First-principles data

Q: What does optB88-vdW//rev-vdW-DF2 give for the reaction Ni(CH2CHCH2)(Cp)* → Ni(CH2CHCH2)* + (Cp)* on Ni-terminated δ-Ni2Si(100) (axes b < a < c) precovered with 22.9 Ni per nm² (1.05 nm² cell) (remark: the same calculation in rev-vdW-DF2 missed its lab check on clean surfaces' barriers; the program warned about an electronic state; it binds differently on the clean surface)?
A: The transition-state destabilization relative to the clean surface, both energies referenced to the gas (positive = less stable) is -0.76 eV.

Q: What does transition-state theory on r2SCAN+rVV10 give for the reaction Ge-Se + CH3OH → Ge-OCH3 + H-Se of one molecule with one Ge-Se bond in GeSe with an amorphous structure (at one 2.4 Å bond picked as typical, with the attacked Ge bonded to 2 Se and 2 Ge, and the leaving Se to 2 Ge at an angle of 96° to the bond) (remark: not checked against measurements; a learned potential made the glass; may be several orders of magnitude too high; no tunnelling or back reaction)?
A: The decadic logarithm of the rate coefficient in s⁻¹ for a molecule in the site neighbouring the bond at 25 °C is -37.1 and the log₁₀ k_eff (effective rate per bond in s⁻¹, equilibrium with 1 bar gas, 25 °C) is -37.1.

Q: What does DFT-HSE06 give for a substitutional boron impurity at the gallium site complexed with a substitutional cadmium impurity at the gallium site in gallium nitride (GaN) (charge 0, spin 1/2, about C1 symmetry, nucleus: Ga with 4 N at 1.91 to 2.04 Å, 2.04 Å from the atom with the most spin) (remark: the isotropic part lacks core polarization)?
A: The isotropic hyperfine parameter a(⁶⁹Ga) is -78.5 MHz and the dipolar hyperfine coupling T(⁶⁹Ga) (A∥ = A_iso + 2T) is -1.73 MHz.

Q: What does DFT-r2SCAN give for layered hexagonal (held flat) BeO with Zn on 50% of the cation sites (stress-free, one quasi-random Be24Zn24O48 cell) (remark: not checked against measurements)?
A: The a-axis lattice constant is 3.024 Å and the cell length c is 4.889 Å.